Within r²SCAN, TiNiBe in Cmcm is found to have a density ρ of 5.58 g/cc, an energy above the convex hull of competing phases of 22 meV per atom, a cohesive energy of 4.76 eV/atom and a Fermi-level density of states of 0.87 per eV per atom.
Na2H2S3O10F2 in P21212 was studied in r2SCAN+rVV10, where its density ρ equals 2.36 g/cc, its energy above the convex hull of competing phases equals 19 meV per atom and its cohesive energy equals 4.11 eV/atom.
Rb2LiCrBr6 in P-3m1 was studied in r2SCAN+rVV10, where its density ρ equals 4.07 g/cc, its energy above the convex hull of competing phases equals -9 meV per atom and its cohesive energy equals 3.21 eV/atom.
Within rev-vdW-DF2, AsBrCl4 in P-43m is found to have a density ρ of 2.40 g/cc and an energy above the convex hull of competing phases of 113 meV per atom.
Within r2SCAN+U, CrVO3 in R32 is found to have a density ρ of 5.04 g/cc.
Within r2SCAN+D4, ZrCl2 in P2/m is found to have a density ρ of 3.55 g/cc and a Fermi-level density of states of 0.079 per eV per atom.
Lu3Ni2B2C3 in I4/mmm was studied in r²SCAN, where its density ρ equals 9.61 g/cc, its energy above the convex hull of competing phases equals 51 meV per atom, its cohesive energy equals 6.33 eV/atom and its Fermi-level density of states equals 0.22 per eV per atom.
AuAsTe in Pca2_1 was studied in r2SCAN+D4, where its density ρ equals 8.45 g/cc.
lithium orthotantalate in P2/c was studied in r²SCAN, where its density ρ equals 5.92 g/cc, its energy above the convex hull of competing phases equals -23 meV per atom and its cohesive energy equals 5.71 eV/atom.
Within r2SCAN+rVV10, AgCrTe2 in R3m is found to have a density ρ of 6.67 g/cc, an energy above the convex hull of competing phases of 39 meV per atom and a cohesive energy of 3.26 eV/atom.
FrAtBr in P4mm was studied in r²SCAN, where its density ρ equals 4.90 g/cc and its energy above the convex hull of competing phases equals 34 meV per atom.
kyawthuite (bismuth antimonate) in C2/c was studied in r²SCAN, where its density ρ equals 8.31 g/cc, its energy above the convex hull of competing phases equals -73 meV per atom and its cohesive energy equals 4.21 eV/atom.
MnRu in Pm-3m was studied in r²SCAN, where its density ρ equals 9.66 g/cc, its energy above the convex hull of competing phases equals -21 meV per atom, its cohesive energy equals 4.88 eV/atom and its Fermi-level density of states equals 0.48 per eV per atom.
Experimentally, CuCl (F-43m) has a cohesive energy of 143 kcal/mol. Experimentally, CuCl (nantokite, F-43m) has a density of 4.14 g/cm³ (measured specific gravity). Within r²SCAN, CuCl in P-43m is found to have a density ρ of 4.29 g/cc, an energy above the convex hull of competing phases of 90 meV per atom and a cohesive energy of 3.11 eV/atom.
Within r2SCAN+U, MnVReO7 in R3 is found to have a density ρ of 3.55 g/cc.
Experiment gives WO2 (MoO2 type, monoclinic, P21/c) a density of 10.82 g/cm³ (X-ray). tungsten dioxide in P4_2/mnm was studied in r2SCAN+U, where its density ρ equals 10.23 g/cc and its Fermi-level density of states equals 0.051 per eV per atom.
YTiSi in P4/nmm was studied in r²SCAN, where its density ρ equals 4.41 g/cc, its energy above the convex hull of competing phases equals -34 meV per atom, its cohesive energy equals 5.23 eV/atom and its Fermi-level density of states equals 0.40 per eV per atom.
Within r²SCAN, NbIBr3 in C2/m is found to have a density ρ of 4.58 g/cc, an energy above the convex hull of competing phases of 31 meV per atom and a cohesive energy of 3.27 eV/atom.
Ba4CuO5 in P21/m was studied in r²SCAN, where its density ρ equals 5.92 g/cc and its cohesive energy equals 4.97 eV/atom.
Ba2ThO4 in Pbam was studied in r2SCAN+rVV10, where its density ρ equals 7.10 g/cc, its energy above the convex hull of competing phases equals -14 meV per atom and its cohesive energy equals 6.62 eV/atom.
Na2Ni3RuO8 in C2/m was studied in r2SCAN+U, where its density ρ equals 4.59 g/cc and its energy above the convex hull of competing phases equals 55 meV per atom.
Within r2SCAN+rVV10, Cs2HgSn in Cmcm is found to have a density ρ of 5.44 g/cc, an energy above the convex hull of competing phases of -19 meV per atom and a cohesive energy of 1.80 eV/atom.
ordered Hg0.5Cd0.5Te in R3m was studied in r2SCAN+rVV10, where its density ρ equals 6.80 g/cc, its energy above the convex hull of competing phases equals 2 meV per atom and its cohesive energy equals 2.10 eV/atom.
In experiments on Fe3O4 (cubic, Fd-3m), the density is 5180 kg/m³, or 5.18 g/cm³ (293 K). In experiments on Fe3O4 (rhombic), the cohesive energy is 4.9518 eV per atom (0 K). Within r2SCAN+rVV10, ferrosoferric oxide in Imma is found to have a density ρ of 5.31 g/cc, an energy above the convex hull of competing phases of -26 meV per atom, a cohesive energy of 5.42 eV/atom and a Fermi-level density of states of 0.34 per eV per atom.